Calculated properties

RPBE run on isolated Pt_ad on Co(0001) (biaxial tension, ε = 3%) finished: shortest distance to an Co atom at the transition state of the lowest-barrier hop = 2.39 Å, height above the topmost atom of the clean surface at the saddle point of the lowest-barrier hop = 1.87 Å, q_Bader at the saddle point of the easiest hop = -0.55 e, magnitude of the Hirshfeld atomic spin population N↑ − N↓ of the adatom at the easiest hop's saddle point = 0.62 μB